First-principles data

With HSE, we obtain for Ag2PdS4W (No. 111) an E_form of -0.38 eV atom⁻¹.
With r²SCAN+rVV10, we obtain for PoSn5Te4 (No. 160) an E_form of -0.26 eV atom⁻¹.
With r²SCAN, we obtain for AlN2Sc (No. 33) an E_form of -1.73 eV atom⁻¹.
Calculations on rubidium peroxide (No. 71) with r²SCAN yield an E_form of -1.12 eV atom⁻¹. As measured, Rb2O2 (Immm) has a formation enthalpy of -472 kJ/mol, or -1.223 eV/atom (298 K).
Calculations on GaLiO6Ti2 (No. 8) with r²SCAN yield an E_form of -2.87 eV atom⁻¹.
Calculations on O6SbSn2 (No. 136) with r²SCAN+rVV10 yield an E_form of -1.72 eV atom⁻¹.
Calculations on Ba4N4Sb (No. 5) with r²SCAN+rVV10 yield an E_form of -0.80 eV atom⁻¹.
With r²SCAN+U, we obtain for Cr2NaO8Rh (No. 12) an E_form of -1.64 eV atom⁻¹.
With r²SCAN, we obtain for Al3N5SiZn (No. 1) an E_form of -1.34 eV atom⁻¹.
With r²SCANh, we obtain for La4O24Pb4Ti7 (No. 64) an E_form of -3.10 eV atom⁻¹.
With r²SCAN, we obtain for B2Co2Li (No. 139) an E_form of -0.11 eV atom⁻¹.
Calculations on NbS4Tl3 (No. 217) with r²SCAN+rVV10 yield an E_form of -0.77 eV atom⁻¹.
With r²SCAN, we obtain for Al2MgP4Si (No. 31) an E_form of -0.63 eV atom⁻¹.
With r²SCAN, we obtain for Hg2InNaTe4 (No. 82) an E_form of -0.45 eV atom⁻¹.
Calculations on AlCaF7Mn (No. 10) with r²SCAN+U yield an E_form of -3.66 eV atom⁻¹.
Calculations on BiIn7Sb2Te6 (C2) with r²SCAN yield an E_form of -0.36 eV atom⁻¹.